Computed values

According to HSE06 on r2SCAN geometries, an In atom (bonded to 6 O; 3.89 Å from the defect) at interstitial H (charge -1; as a hydroxyl; nearest metals Zn at 2.5 Å, Ga at 2.5 Å, In at 2.7 Å, Ga at 2.8 Å and Ga at 2.8 Å) in amorphous mixed oxide of indium, gallium and zinc in the atomic proportions 2:2:1 (remark: such values missed their lab check, which had only other elements; a learned potential made the glass; metals trap two of the electrons, and in HSE06 such forms are almost never as stable as charge +1) has a ¹¹⁵In quadrupolar coupling constant C_Q of 158 MHz. At the HSE06 on r2SCAN geometries level, an In atom (bonded to 5 O; 3.99 Å from the defect) at interstitial H (charge -1; as a hydroxyl; nearest metals In at 2.6 Å, Ga at 2.6 Å, In at 2.6 Å, Ga at 2.9 Å and Ga at 3.3 Å) in amorphous mixed oxide of indium, gallium and zinc in the atomic proportions 1:2:1 (remark: such values missed their lab check, which had only other elements; a learned potential made the glass; metals trap two of the electrons, and in HSE06 such forms are almost never as stable as charge +1; includes a lasting rearrangement of the glass) shows a ¹¹⁵In quadrupolar coupling constant C_Q of -167 MHz.